At the EAM (force field) level, Co5Pd3 (P-6m2) shows a volume per atom of 12.7 Å^3/atom.